Computed values

Calculations on Sr2Ir2Ga (#15) with DFT-r2SCAN yield a C_abs/V of a small sphere in water (400–700 nm) of 15 μm²/μm³ and a C_abs/V of a small sphere in water (700–1350 nm) of 6.1 μm²/μm³.